First-principles data

With optB88-vdW//rev-vdW-DF2, we obtain for Al(CH3)3* → Al(CH3)2* + CH3* on the (110) face of CoAl, Al/Co-terminated, with 3.3 PF3 nm⁻² preadsorbed (0.91 nm² of surface per periodic cell) (remark: the same calculation in rev-vdW-DF2 missed its lab check on clean surfaces' barriers; an adsorbed state may be short-lived; no saddle, as the path falls straight to the products; DFT didn't follow the whole path) an energy of the proposed path's top above the separately adsorbed products of 1.13 eV.

Calculations on the reaction Ni(CH2CHCH2)* → Ni(CH2CCH2)* + H* on Ni-terminated δ-Ni2Si(100) (axes b < a < c) precovered with 8.6 SiCl per nm² (1.05 nm² of surface per periodic cell) with rev-vdW-DF2 (remark: this method missed its lab check on clean surfaces' barriers; an adsorbed state may be short-lived; the layer has a lower arrangement that the search missed; counts from the reactant's rearranged layer; the top may be too high, as its layer is in a higher form than the reactant's; a lower path may have been missed; no saddle, and the path may rise further) yield an energy of the proposed path's top above the separately adsorbed products of 1.38 eV.

With r²SCAN+rVV10//rev-vdW-DF2, we obtain for O3* → O2* + O* on Rh(211) already carrying 2.8 × 10¹⁴ CH2CHCH2/cm² (1.07 nm² of surface per periodic cell) (remark: the same calculation in rev-vdW-DF2 missed its lab check on clean surfaces' barriers; the layer rearranges into a higher form than its reference, and a lower one may exist; no saddle, as the path falls straight to the products; the slab's lower magnetic state isn't used; the top lies below the separated reactants or products) an energy of the proposed path's top above the separately adsorbed products of 2.55 eV and an energy of the proposed path's top relative to the gas-phase reactant of -3.16 eV.